HSE06 ΔSCF on r2SCAN+rVV10 geometries predicts that a surface Y atom (bonded to 5 O, and to O of the adsorbate; 1.5 Å below the adsorbate-free surface's top heavy atom; one of 2 alike) beside reacted hexafluoroacetylacetone (enol) (split into C5HF6O2 (on Y) and H (on O)) on (111) facet of Y2O3 in the bixbyite structure, hydroxylated to 3.1 bridging OH per nm² (coverage 0.52 per nm²) (remark: its lab check passed, but had no case like this; other products may be lower; less sure for a transition metal in a compound) has a core-level Y 3d5/2 binding-energy shift (relative to the substrate's own line) of 0.34 eV.